First-principles data

Ca6RhPt (space group Amm2)
functional: r2SCAN+rVV10
L* (CIELAB colour): 79
CIELAB red-green coordinate a*: 1
colour coordinate b*: 7
chroma (C*ab): 7